DFT results

crystal	space group	system	functional	remark	result
Rb2TlBr3	Immm, orthorhombic	-	AM05	-	calculated energy band gap 3.8 eV
sodalite-type Mg4P6N12S	-	Cd_Mg, 1 out of 8	BLYP	-	calculated widest DOS gap near the Fermi level E_F 4.486 eV; calculated highest occupied to lowest unoccupied eigenvalue gap 4.486 eV
LiBa3Nb2O9	P-3m1, trigonal	neutral He_i, supercell size: 30 atoms, reference: pure elements	DFT-LDA	doubtful: it includes the strain energy of another functional's geometry	energy of formation -0.4 eV
ZrCoGe	P4/nmm, tetragonal	-	r2SCAN meta-GGA	-	DOS within ~0.4 eV of E_F 0.639 states/eV per atom
Ga3Al2N4P	Cm, monoclinic	Hg_Al (site 1 of 2), 1 out of 6	DFT-LDA	doubtful: it includes the strain energy of another functional's geometry	substitutional energy 4.7 eV
CaCuO2	Cmcm, orthorhombic	neutral V_Ca, 32-atom supercell	HISS	-	DOS within ~0.4 eV of E_F 0.126 states/eV per atom
Ti2TaSi6	C222	neutral Ta-on-Ti antisite, 36-atom cell, from the pure elements	r2SCAN meta-GGA	-	energy of formation 0.1 eV
NbRh2Al3	P4/mmm, tetragonal	-	PET-OMat-S (machine-learned potential)	-	atomic volume 15 Å³ per atom
Pt2Cu3	P4/mmm, tetragonal	-	HSE06 hybrid DFT	-	DOS within ~0.4 eV of E_F 0.388 states/eV per atom; shear modulus (VRH average) 53.11 GPa; VRH Young's modulus 144.8 GPa; stiffness matrix element C11 277.0 GPa; stiffness matrix element C12 124.0 GPa; stiffness matrix element C13 164.7 GPa
D019 Fe3Ge	-	-	PBEsol+DMFT	-	highest long-lived on-site d-electron moment in the paramagnetic (PM) phase 1.580 μ_B; largest equal-time local magnetic moment of any d shell 2.241 μ_B
Cd6Te5Se	I222	-	DFT-LDA	doubtful: it includes the strain energy of another functional's geometry	ΔH_mix relative to CdTe (P3121) and CdSe (P3121) 5.206 meV atom⁻¹
bridgmanite (MgSiO3)	Pnma	Ti substituting for Mg, 1 in 8	r2SCAN meta-GGA	-	total spin magnetic moment of the cell 2 μ_B; largest local spin magnetic moment μ_spin 1.456 μ_B
Cd3S2Te	Imm2, orthorhombic	(100) surface plane, film 4.3 angstroms in thickness	PBEsol+D3(BJ)	doubtful: it includes the strain energy of another functional's geometry	surface energy σ 0.6 J/m2
W3Se2Te4	P-6m2, hexagonal	Br_Se, 1 out of 8	r²SCAN+rVV10	-	substitutional energy 1.2 eV
MgScPt4Si2	Amm2	Au substituting for Pt (site 2 of 2), 1 in 12	r²SCAN+SOC	-	DOS within ~0.4 eV of E_F 0.277 states/eV per atom
Mg2Zn2Al	P4/mbm, tetragonal	-	PET-OMAD-S (machine-learned potential)	-	bulk elastic modulus 57 GPa
Hf4BiAsP2	P-6m2, hexagonal	(11-20) surface plane, film 3.7 angstroms in thickness	DFT (PBEsol)	-	DOS within ~0.2 eV of E_F 0.538 states/eV per atom
CaPtIn5	P4/mmm, tetragonal	Ag_In (11-fold site), 1 out of 20	HSE06 hybrid DFT	-	DOS within ~0.4 eV of E_F 0.281 states/eV per atom
MgCdZnTe3	Cm, monoclinic	-	r2SCAN meta-GGA	-	harmonic average of the effective mass of holes over crystal directions 0.336 mₑ
SrAgSi	I-4m2, tetragonal	neutral N_i, 30-atom supercell	DFT (PBEsol)	-	DOS within ~0.4 eV of E_F 0.505 states/eV per atom
VRu2Zn	P4/mmm	-	DFT (PBEsol)	-	DOS within ~0.4 eV of E_F 0.707 states/eV per atom
triclinic CuWO4	-	(100) surface plane, film 9.3 angstroms in thickness	DFT (PBEsol)	not the ground state	DOS within ~0.2 eV of E_F 0.408 states/eV per atom; spin polarization P close to the Fermi level -3.10 %; largest local spin magnetic moment μ_spin 0.311 μ_B
Cu2In2Sb	C2/m	(100) surface, 12.8 Å film	DFT (PBEsol)	-	work function Φ 4.1 eV
Fe4Pt4Pd2MnNi5	P2/m, monoclinic	-	r2SCAN meta-GGA	-	net magnetization 1.5 μ_B/atom